{"compound": "ordered Al0.25In0.75N", "space_group": "Amm2", "method": "GFN1-xTB (tight binding)", "cell volume per atom [Å3/atom]": 16.8}
{"compound": "PdWS2Se2", "space_group": "P-3m1", "method": "vdW-DF3-opt1", "E_f [eV atom⁻¹]": -0.31}
{"compound": "Sc4In3N7", "space_group": "I4/mmm", "system": "at p = 12 GPa", "method": "r2SCAN meta-GGA", "unit-cell parameter a [Å]": 3.179, "c lattice constant [Å]": 31.55, "mass per unit volume [g cm⁻³]": 6.484, "average nearest-neighbor distance [Å]": 2.207, "smallest first-neighbour distance of indium [Å]": 2.248, "distance from indium to the furthest atom in its first coordination sphere [Å]": 2.310}
{"compound": "La2ScSn2", "space_group": "Immm", "method": "HSE06 hybrid DFT", "computed band gap Eg [eV]": 0.00}